DFT results

1. Cd1 Pb3 Se4 (space group C2/m), +3% biaxial strain in (100), no Poisson relaxation: rSCAN theoretical band gap 1.09 eV